Computed values

| Compound | Symmetry | Case | Functional | Remark | Result |
|---|---|---|---|---|---|
| non-crystalline In₂O₃ | - | O atom (bonded to 4 In; 3.86 Å from the defect) at an O vacancy holding one H (charge -1; as H on metal; the missing O was bonded to 3 In; nearest metals In at 2.1 Å, In at 2.4 Å, In at 2.5 Å, In at 3.2 Å and In at 3.6 Å) | r2SCAN | not checked against measurements; a learned potential made the glass; it may ionize in a larger cell; metals trap two of the electrons, and in HSE06 such forms are almost never as stable as charge +1; includes a lasting rearrangement of the glass; without the cell's charged background, about 0.2 eV higher per unit of positive charge; with the core hole its sign may differ | initial-state O 1s binding-energy shift (relative to its element's mean in the defect-free film) -0.16 eV; initial-state O 1s binding-energy shift (relative to the same atom without the defect) -0.20 eV |
| NiSi (nickel silicide) | Pnma, #62 | Ni on Si's site paired with one Si vacancy | r2SCAN | not checked against measurements; its lowest form is Ni vacancy plus 2 × Ni on Si's site; uses lower magnetic states in which it wasn't relaxed | binding energy (positive if they attract) (Ni vacancy and 2 × Ni on Si's site) 1.56 eV |
| ferroelectric LiTaO₃ | - | C_O defect | r2SCAN with HSE06 band edges | the host's gap is unsure | transition level above valence band (+4/-2) 3.40 eV; transition level below conduction band (+4/-2) 2.04 eV |
| a-SiO₂ surface, OH coverage 4.1 nm⁻² | - | reaction O-H* + O-Hf(NEtMe)3* → (O)2Hf(NEtMe)2* + HNEtMe (later ligand exchange; following O-H* + Hf(NEtMe)4 → O-Hf(NEtMe)3* + HNEtMe; the grafted Hf is bonded to one O of the surface), 1.45 nm² cell | r2SCAN+rVV10 | this method missed its lab check on barriers; may be largely strain; one patch of a glass that a learned potential made | activation barrier 0.16 eV; reverse barrier (from the adsorbed products) 0.83 eV; overall barrier (largest rise from any state to a later one, desorption included) 0.62 eV |